Relaxed structures from a DFT study of Te on Ge's site at the 90° Shockley partial in Ge (Fd-3m)

They can include metastable forms and reference structures, such as a clean host or a free molecule. Learned potentials proposed many of the starting structures, and made any amorphous part.

The defect in the dipole's cell (Ge575Te, charge +2), relaxed in r2SCAN:
576
Lattice="19.6782 -19.7375 0.0104 21.9969 19.7375 -0.0297 0 0 16.0607" pbc="T T T"
Ge 20.512 -16.852 0.02
Ge 22.793 -16.016 0.018
Ge 22.697 -13.559 0.012
Ge 15.742 -13.544 0.016
Ge 18.063 -12.727 0.017
Ge 24.975 -12.697 0.008
Ge 11.011 -10.292 0.022
Ge 18.025 -10.261 0.011
Ge 24.941 -10.257 0.003
Ge 20.347 -9.446 0.008
Ge 20.374 -6.984 0.007
Ge 15.733 -6.157 0.003
Ge 22.698 -6.163 0.001
Ge 29.555 -6.23 0.009
Ge 8.615 -6.143 0.012
Ge 29.55 -3.795 0.012
Ge 8.532 -3.667 0.001
Ge 15.834 -3.687 0.003
Ge 22.799 -3.702 0
Ge 3.836 -2.877 0.025
Ge 18.206 -2.877 0
Ge 38.365 -0.454 -0.011
Ge 18.521 -0.425 0.008
Ge 1.142 0.421 0.036
Ge 7.676 2.918 -0.003
Ge 21.151 2.871 0
Ge 35.527 2.885 0.006
Ge 14.359 3.019 0.016
Ge 30.614 3.591 0.03
Ge 23.498 3.703 -0.003
Ge 37.848 3.729 -0.001
Ge 16.662 3.764 0.002
Ge 30.651 6.095 0.013
Ge 16.722 6.201 0.005
Ge 23.61 6.164 -0.001
Ge 33 6.937 -0.005
Ge 19.026 7.006 -0.002
Ge 25.951 6.975 0.001
Ge 25.985 9.444 -0.001
Ge 19.049 9.455 0.003
Ge 14.458 10.247 0.02
Ge 21.354 10.276 -0.006
Ge 28.317 10.261 0.011
Ge 14.428 12.681 0.048
Ge 21.323 12.733 -0.008
Ge 28.294 12.739 -0.001
Ge 16.718 13.497 -0.009
Ge 23.626 13.561 -0.007
Ge 23.532 16.021 -0.009
Ge 18.914 16.821 -0.006
Ge 31.868 -3.063 0.102
Ge 3.505 -0.414 0.086
Ge 7.953 0.45 0.074
Ge 13.926 0.642 0.275
Ge 32.154 -0.679 0.48
Ge 11.607 0.65 1.305
Te 34.671 -0.54 1.812
Ge 11.045 3.002 1.842
Ge 12.2 -6.08 1.946
Ge 12.235 -3.575 1.877
Ge 28.771 -0.459 1.95
Ge 24.338 0.408 1.932
Ge 8.718 7.064 1.937
Ge 17.059 -16.832 2.031
Ge 19.357 -16.004 2.03
Ge 19.243 -13.547 2.022
Ge 26.126 -13.527 2
Ge 14.514 -12.786 2.025
Ge 21.545 -12.727 2.018
Ge 14.505 -10.288 2.015
Ge 21.504 -10.27 2.013
Ge 28.374 -10.253 1.981
Ge 16.845 -9.458 2.022
Ge 30.69 -9.506 2
Ge 9.84 -9.434 2.029
Ge 23.807 -9.439 2.012
Ge 30.67 -7.088 2.005
Ge 16.876 -6.979 2.023
Ge 23.828 -6.988 2.01
Ge 9.847 -6.924 2.015
Ge 19.221 -6.168 2.017
Ge 26.139 -6.175 2.001
Ge 5.039 -3.689 2.039
Ge 19.326 -3.7 2.019
Ge 26.221 -3.722 2.001
Ge 35.207 -3.167 2.017
Ge 21.674 -2.874 2.006
Ge 28.535 -2.922 2.037
Ge 7.36 -2.826 2.046
Ge 14.679 -2.815 1.987
Ge 21.965 -0.419 1.987
Ge 17.491 0.424 2.037
Ge 39.402 0.446 1.996
Ge 4.27 2.888 2.019
Ge 17.719 2.881 2.014
Ge 24.656 2.86 1.991
Ge 34.175 3.531 2.018
Ge 27.05 3.647 1.986
Ge 20.04 3.706 2.009
Ge 6.514 3.769 1.982
Ge 13.274 3.897 1.997
Ge 27.128 6.129 1.996
Ge 34.169 6.063 2.003
Ge 20.146 6.164 2.007
Ge 13.3 6.302 2.009
Ge 29.489 6.923 2.037
Ge 15.609 7.032 2.012
Ge 22.466 6.993 2.005
Ge 29.51 9.429 2.016
Ge 15.612 9.46 2.024
Ge 22.503 9.455 2.006
Ge 17.904 10.277 2.01
Ge 24.823 10.278 2.004
Ge 17.873 12.723 2.011
Ge 24.801 12.745 2.004
Ge 20.164 13.542 2.004
Ge 27.12 13.58 2.006
Ge 20.071 15.99 1.998
Ge 22.344 16.846 1.998
Ge 22.041 19.309 2.007
Ge 32.962 -6.296 2.092
Ge 15.178 -0.384 2.085
Ge 4.676 0.437 2.093
Ge 31.708 2.765 2.106
Ge 32.892 -3.864 2.154
Ge 7.089 -0.355 2.2
Ge 31.062 0.367 2.407
Ge 11.742 -0.356 3.608
Ge 11.133 -2.764 3.912
Ge 27.654 0.384 3.941
Ge 9.891 3.853 3.862
Ge 9.874 6.276 3.922
Ge 20.522 -16.845 4.039
Ge 22.801 -16.006 4.036
Ge 15.742 -13.556 4.03
Ge 22.695 -13.556 4.026
Ge 18.065 -12.737 4.029
Ge 24.982 -12.728 4.018
Ge 11.009 -10.297 4.031
Ge 18.027 -10.271 4.025
Ge 24.939 -10.284 4.015
Ge 20.349 -9.455 4.021
Ge 27.231 -9.469 3.997
Ge 13.337 -9.424 4.013
Ge 20.376 -6.993 4.019
Ge 27.228 -7.043 4.007
Ge 13.353 -6.919 3.988
Ge 29.539 -6.315 4.011
Ge 22.695 -6.165 4.016
Ge 8.685 -6.054 4.034
Ge 15.715 -6.128 4.028
Ge 29.556 -3.911 4.022
Ge 22.795 -3.708 4.01
Ge 15.788 -3.646 4.035
Ge 8.674 -3.533 4.027
Ge 3.808 -2.887 4.036
Ge 18.183 -2.862 4.028
Ge 25.117 -2.885 4.006
Ge 38.322 -0.455 3.98
Ge 3.485 -0.423 4.044
Ge 25.34 -0.428 3.982
Ge 1.16 0.431 4.022
Ge 20.871 0.418 4.029
Ge 28.159 2.814 4.033
Ge 14.295 2.908 3.98
Ge 21.164 2.872 4.012
Ge 35.518 2.885 4.015
Ge 7.624 3.018 4.017
Ge 16.607 3.711 4.016
Ge 23.513 3.699 4
Ge 37.85 3.715 4.007
Ge 16.699 6.164 4.018
Ge 23.622 6.166 4.006
Ge 32.998 6.928 4.019
Ge 19.008 6.983 4.012
Ge 25.966 6.98 4.001
Ge 12.162 7.069 4.014
Ge 19.039 9.435 4.013
Ge 12.153 9.488 4.021
Ge 26.004 9.46 4.006
Ge 14.467 10.245 4.037
Ge 21.343 10.265 4.015
Ge 28.342 10.295 4.014
Ge 21.315 12.722 4.016
Ge 28.342 12.792 4.008
Ge 16.722 13.519 4.027
Ge 23.615 13.55 4.01
Ge 23.513 16.007 4.006
Ge 18.94 16.827 4.014
Ge 36.357 -3.763 4.089
Ge 18.5 -0.409 4.084
Ge 14.036 0.446 4.063
Ge 36.004 0.451 4.092
Ge 30.606 3.576 4.146
Ge 30.645 6.083 4.078
Ge 14.447 12.671 4.073
Ge 31.782 -3.008 4.189
Ge 8.051 0.63 4.304
Ge 31.236 -0.656 4.707
Ge 10.361 0.639 5.344
Ge 28.915 -0.646 5.745
Ge 10.924 2.981 5.871
Ge 19.344 -16.016 6.049
Ge 19.234 -13.557 6.042
Ge 26.126 -13.51 6.041
Ge 14.559 -12.731 6.037
Ge 21.538 -12.736 6.037
Ge 14.53 -10.253 6.019
Ge 21.495 -10.28 6.032
Ge 28.384 -10.26 6
Ge 23.799 -9.456 6.022
Ge 30.684 -9.466 6.036
Ge 9.838 -9.441 6.04
Ge 16.864 -9.441 6.03
Ge 16.891 -6.972 6.024
Ge 23.814 -7.009 6.024
Ge 30.676 -7.045 6.043
Ge 9.846 -6.936 6.037
Ge 19.233 -6.164 6.025
Ge 26.12 -6.205 6.015
Ge 12.193 -6.088 6.012
Ge 26.176 -3.769 6.016
Ge 5.021 -3.711 6.033
Ge 19.339 -3.703 6.023
Ge 12.222 -3.586 5.987
Ge 28.479 -3.023 6.004
Ge 21.685 -2.872 6.019
Ge 7.322 -2.822 6.023
Ge 34.897 -0.462 6.021
Ge 21.979 -0.42 6.031
Ge 24.311 0.425 6.009
Ge 39.41 0.434 6.007
Ge 4.276 2.902 6.034
Ge 17.705 2.874 6.026
Ge 24.632 2.877 6.019
Ge 13.234 3.741 5.997
Ge 20.036 3.698 6.017
Ge 27.004 3.689 6.018
Ge 6.525 3.794 6.045
Ge 13.268 6.186 6.005
Ge 20.144 6.16 6.019
Ge 27.11 6.158 6.02
Ge 34.234 6.159 6.023
Ge 8.735 7.045 5.956
Ge 15.574 6.988 6.025
Ge 22.468 6.982 6.015
Ge 15.595 9.429 6.042
Ge 22.502 9.444 6.019
Ge 29.499 9.453 6.03
Ge 17.896 10.246 6.02
Ge 24.823 10.264 6.016
Ge 17.875 12.691 6.025
Ge 24.795 12.731 6.015
Ge 20.158 13.546 6.023
Ge 27.112 13.561 6.014
Ge 20.079 16.002 6.035
Ge 22.358 16.85 6.019
Ge 22.081 19.317 6.008
Ge 17.042 -16.845 6.054
Ge 32.976 -6.272 6.087
Ge 32.95 -3.851 6.14
Ge 35.168 -2.925 6.057
Ge 14.634 -2.813 6.068
Ge 6.807 -0.384 6.134
Ge 4.505 0.435 6.076
Ge 17.32 0.43 6.094
Ge 31.99 2.813 6.136
Ge 34.313 3.683 6.055
Ge 29.463 6.964 6.051
Ge 14.895 -0.346 6.203
Ge 32.612 0.401 6.418
Ge 10.23 -0.389 7.623
Ge 27.933 0.349 7.839
Ge 10.854 -2.801 7.918
Ge 9.892 3.84 7.912
Ge 22.701 -13.556 8.044
Ge 18.061 -12.729 8.05
Ge 24.979 -12.692 8.039
Ge 18.024 -10.262 8.044
Ge 24.948 -10.25 8.034
Ge 13.346 -9.448 8.029
Ge 20.346 -9.446 8.039
Ge 27.25 -9.435 8.007
Ge 13.379 -6.96 8.003
Ge 20.373 -6.984 8.038
Ge 27.265 -6.996 8.022
Ge 15.733 -6.156 8.034
Ge 22.698 -6.162 8.032
Ge 29.572 -6.197 8.043
Ge 8.614 -6.143 8.042
Ge 29.603 -3.752 8.05
Ge 36.333 -3.801 8.029
Ge 8.531 -3.667 8.032
Ge 15.834 -3.687 8.033
Ge 22.799 -3.701 8.031
Ge 18.205 -2.877 8.031
Ge 25.13 -2.877 8.02
Ge 18.52 -0.424 8.038
Ge 25.51 -0.433 7.951
Ge 38.351 -0.438 8.011
Ge 20.853 0.42 8.018
Ge 36.052 0.396 7.981
Ge 28.204 2.815 7.982
Ge 7.676 2.918 8.028
Ge 21.15 2.872 8.03
Ge 14.359 3.019 8.046
Ge 23.497 3.703 8.027
Ge 37.838 3.719 8.04
Ge 16.661 3.765 8.031
Ge 30.65 6.095 8.043
Ge 16.722 6.201 8.033
Ge 23.61 6.164 8.029
Ge 9.867 6.262 7.965
Ge 32.997 6.945 8.027
Ge 12.165 7.033 8.007
Ge 19.026 7.007 8.028
Ge 25.951 6.975 8.03
Ge 25.984 9.444 8.03
Ge 12.159 9.453 8.014
Ge 19.049 9.455 8.033
Ge 21.354 10.277 8.027
Ge 28.316 10.261 8.04
Ge 21.323 12.733 8.031
Ge 28.293 12.739 8.029
Ge 16.72 13.502 8.022
Ge 23.626 13.561 8.026
Ge 23.534 16.02 8.03
Ge 18.903 16.833 8.027
Ge 20.518 -16.85 8.058
Ge 22.798 -16.013 8.052
Ge 15.742 -13.553 8.05
Ge 11.01 -10.288 8.05
Ge 3.838 -2.878 8.058
Ge 3.51 -0.414 8.124
Ge 1.151 0.423 8.088
Ge 7.952 0.45 8.107
Ge 35.535 2.833 8.053
Ge 30.615 3.593 8.065
Ge 14.459 10.249 8.05
Ge 14.434 12.68 8.084
Ge 31.912 -2.987 8.175
Ge 13.926 0.642 8.304
Ge 32.477 -0.645 8.694
Ge 11.607 0.649 9.335
Ge 34.773 -0.632 9.774
Ge 12.235 -3.575 9.907
Ge 11.045 3.001 9.871
Ge 26.126 -13.527 10.031
Ge 21.542 -12.728 10.049
Ge 14.504 -10.29 10.044
Ge 21.504 -10.271 10.043
Ge 28.375 -10.252 10.01
Ge 30.689 -9.502 10.029
Ge 23.807 -9.438 10.042
Ge 30.679 -7.085 10.033
Ge 23.831 -6.987 10.039
Ge 9.846 -6.922 10.045
Ge 19.22 -6.168 10.047
Ge 26.14 -6.171 10.029
Ge 12.2 -6.079 9.976
Ge 19.325 -3.7 10.05
Ge 26.227 -3.718 10.029
Ge 35.215 -3.019 10.045
Ge 21.673 -2.873 10.036
Ge 14.679 -2.814 10.018
Ge 21.963 -0.419 10.018
Ge 28.787 -0.45 9.976
Ge 24.335 0.408 9.962
Ge 39.375 0.425 10.04
Ge 17.719 2.882 10.044
Ge 24.654 2.861 10.021
Ge 34.169 3.542 10.038
Ge 27.047 3.648 10.015
Ge 20.04 3.708 10.039
Ge 6.515 3.769 10.014
Ge 13.274 3.896 10.027
Ge 27.128 6.13 10.026
Ge 34.162 6.064 10.028
Ge 20.146 6.165 10.037
Ge 13.3 6.3 10.039
Ge 15.61 7.03 10.042
Ge 22.466 6.993 10.036
Ge 8.718 7.064 9.967
Ge 29.509 9.431 10.045
Ge 22.502 9.454 10.038
Ge 17.904 10.277 10.041
Ge 24.823 10.278 10.035
Ge 17.869 12.721 10.042
Ge 24.8 12.744 10.037
Ge 20.156 13.551 10.037
Ge 27.12 13.579 10.037
Ge 20.059 16.002 10.032
Ge 22.337 16.847 10.031
Ge 22.023 19.308 10.047
Ge 17.056 -16.848 10.064
Ge 19.349 -16.009 10.063
Ge 19.24 -13.552 10.053
Ge 14.507 -12.787 10.054
Ge 16.843 -9.458 10.052
Ge 9.839 -9.431 10.059
Ge 16.875 -6.979 10.053
Ge 32.966 -6.293 10.125
Ge 5.04 -3.69 10.072
Ge 28.538 -2.912 10.061
Ge 7.361 -2.827 10.078
Ge 15.178 -0.384 10.115
Ge 4.676 0.436 10.132
Ge 17.491 0.426 10.068
Ge 31.709 2.771 10.137
Ge 4.272 2.887 10.052
Ge 29.488 6.928 10.065
Ge 15.613 9.457 10.052
Ge 32.956 -3.871 10.174
Ge 7.09 -0.357 10.233
Ge 31.078 0.368 10.4
Ge 11.743 -0.356 11.638
Ge 11.133 -2.764 11.943
Ge 35.76 0.361 11.863
Ge 9.891 3.852 11.892
Ge 24.98 -12.729 12.048
Ge 24.937 -10.286 12.044
Ge 27.23 -9.471 12.025
Ge 13.336 -9.423 12.042
Ge 20.374 -6.997 12.048
Ge 27.227 -7.044 12.034
Ge 13.353 -6.919 12.018
Ge 29.537 -6.317 12.034
Ge 22.693 -6.166 12.044
Ge 29.559 -3.913 12.041
Ge 22.794 -3.71 12.039
Ge 25.115 -2.885 12.031
Ge 25.341 -0.429 12.01
Ge 38.173 -0.442 11.983
Ge 27.655 0.383 11.961
Ge 35.491 2.833 12.014
Ge 14.295 2.908 12.011
Ge 21.164 2.873 12.043
Ge 7.625 3.016 12.047
Ge 16.607 3.711 12.047
Ge 23.513 3.699 12.031
Ge 37.814 3.692 12.026
Ge 16.699 6.164 12.049
Ge 23.622 6.166 12.036
Ge 9.874 6.274 11.951
Ge 32.996 6.935 12.042
Ge 19.008 6.983 12.044
Ge 25.966 6.98 12.032
Ge 12.161 7.066 12.043
Ge 19.038 9.436 12.044
Ge 12.152 9.483 12.047
Ge 26.004 9.46 12.037
Ge 21.342 10.267 12.045
Ge 28.342 10.295 12.045
Ge 21.311 12.724 12.043
Ge 28.342 12.792 12.039
Ge 23.612 13.551 12.041
Ge 23.509 16.008 12.036
Ge 18.903 16.846 12.036
Ge 20.52 -16.848 12.069
Ge 22.798 -16.008 12.067
Ge 15.731 -13.576 12.055
Ge 22.693 -13.558 12.056
Ge 18.052 -12.746 12.057
Ge 11.008 -10.294 12.061
Ge 18.023 -10.279 12.054
Ge 20.344 -9.458 12.05
Ge 8.685 -6.055 12.065
Ge 15.715 -6.127 12.058
Ge 36.337 -3.777 12.071
Ge 15.788 -3.646 12.065
Ge 8.675 -3.534 12.058
Ge 3.805 -2.888 12.068
Ge 18.182 -2.861 12.058
Ge 3.477 -0.425 12.078
Ge 18.499 -0.408 12.115
Ge 1.148 0.427 12.057
Ge 14.036 0.446 12.094
Ge 20.871 0.418 12.061
Ge 28.154 2.814 12.062
Ge 30.642 6.092 12.107
Ge 14.466 10.233 12.066
Ge 14.449 12.653 12.095
Ge 16.716 13.518 12.057
Ge 31.789 -3.016 12.181
Ge 30.592 3.589 12.161
Ge 8.053 0.629 12.335
Ge 31.216 -0.663 12.678
Ge 10.363 0.639 13.374
Ge 28.915 -0.651 13.764
Ge 10.924 2.981 13.901
Ge 14.529 -10.254 14.047
Ge 28.381 -10.265 14.028
Ge 26.116 -6.209 14.04
Ge 12.194 -6.089 14.043
Ge 26.17 -3.773 14.042
Ge 12.223 -3.586 14.017
Ge 28.472 -3.029 14.016
Ge 21.686 -2.873 14.049
Ge 35.151 -2.933 14.049
Ge 34.857 -0.472 13.97
Ge 24.313 0.424 14.038
Ge 39.345 0.416 13.988
Ge 13.234 3.74 14.028
Ge 20.037 3.698 14.048
Ge 27.004 3.689 14.047
Ge 34.306 3.686 14.044
Ge 13.268 6.186 14.035
Ge 34.232 6.161 14.045
Ge 8.733 7.042 13.985
Ge 22.468 6.982 14.046
Ge 22.502 9.444 14.048
Ge 24.823 10.264 14.046
Ge 17.872 12.69 14.048
Ge 24.795 12.731 14.044
Ge 20.152 13.55 14.05
Ge 27.112 13.56 14.045
Ge 20.067 16.008 14.039
Ge 22.347 16.85 14.046
Ge 22.039 19.315 14.029
Ge 17.026 -16.855 14.068
Ge 19.331 -16.023 14.073
Ge 19.227 -13.563 14.068
Ge 26.124 -13.512 14.07
Ge 14.557 -12.732 14.06
Ge 21.532 -12.741 14.065
Ge 21.492 -10.284 14.061
Ge 23.795 -9.46 14.051
Ge 30.681 -9.474 14.062
Ge 9.839 -9.442 14.072
Ge 16.863 -9.442 14.058
Ge 30.669 -7.055 14.065
Ge 16.891 -6.973 14.054
Ge 23.81 -7.012 14.052
Ge 9.847 -6.936 14.069
Ge 32.971 -6.292 14.104
Ge 19.233 -6.165 14.054
Ge 32.939 -3.874 14.132
Ge 5.021 -3.712 14.063
Ge 19.34 -3.704 14.053
Ge 7.322 -2.823 14.054
Ge 14.634 -2.813 14.098
Ge 21.98 -0.421 14.061
Ge 4.507 0.434 14.103
Ge 17.32 0.43 14.125
Ge 31.978 2.833 14.148
Ge 4.276 2.9 14.063
Ge 17.706 2.874 14.058
Ge 24.632 2.876 14.05
Ge 6.525 3.792 14.075
Ge 20.144 6.16 14.05
Ge 27.11 6.158 14.052
Ge 15.574 6.986 14.058
Ge 29.463 6.966 14.082
Ge 15.594 9.426 14.073
Ge 29.5 9.454 14.062
Ge 17.894 10.246 14.054
Ge 6.808 -0.385 14.163
Ge 14.895 -0.345 14.234
Ge 32.58 0.417 14.364
Ge 10.231 -0.389 15.653
Ge 36.091 0.463 15.845
Ge 10.854 -2.802 15.949
Ge 27.937 0.345 15.865
Ge 9.893 3.841 15.942
Ge 27.243 -9.448 16.036
Ge 13.379 -6.962 16.034
Ge 36.339 -3.795 16.011
Ge 25.131 -2.879 16.049
Ge 25.511 -0.435 15.98
Ge 20.854 0.419 16.048
Ge 28.204 2.811 16.013
Ge 9.866 6.262 15.995
Ge 12.165 7.033 16.038
Ge 12.157 9.453 16.043
Ge 13.347 -9.45 16.058
Ge 27.246 -7.012 16.051
